Simulation summary

Task: estimate the hybrid DFT (HSE06) result for AlZr6As2 (space group P-62m, hexagonal).
Answer: calculated band gap 0.00 eV